Calculated properties

Q: What does PBEsol give for Mg<sub>2</sub>Sc<sub>2</sub>N<sub>2</sub>SO [I4/mmm] (remark: doubtful: the cell and its end members may not have kept one structure)?
A: The mixing enthalpy with respect to P4/mmm MgScNO and P4/mmm MgScNS is 49.14 meV per atom.